crystal & case & method & remark & result \\
\hline
reaction SiC* → C* + Si* on Ru/Si-terminated CsCl-type RuSi(110) & - & harmonic transition-state theory on optB88-vdW//rev-vdW-DF2 & the same calculation in rev-vdW-DF2 missed its lab check on barriers & log10 of the forward rate coefficient in s⁻¹ at 200 °C 5.8; log10 of the forward rate coefficient in s⁻¹ at 300 °C 7.0; log10 of the forward rate coefficient in s⁻¹ at 400 °C 7.9; log10 of the reverse rate constant in s⁻¹ at 300 °C, per site at unit coverages 9.6 \\
rutile TiO2 supercell (8 formula units) with 1 Zr substituting for Ti & coherent epitaxial (101) film on RuO2 substrate, space group P-1, parent rutile axes, single-domain state at 0 K, strain held fixed & GGA-PBEsol & the same calculation in r2SCAN+rVV10 missed its lab check; functionals disagree on whether it's polar; for one orientation of the dopants; undoped rutile TiO2 comes out much too soft & out-of-plane differential permittivity averaged over fields from −1 to +1 MV/cm 316; out-of-plane induced polarization at 1 MV/cm 27.87 μC cm⁻²; stored energy density U (E = 1 MV/cm, out of plane) 8.45 J/cm³ \\